Simulation summary

Al3 Mo2 Sr3 in #6 by r²SCAN (remark: the magnetic order is undecided) => net magnetic moment μ 0.01 μB per atom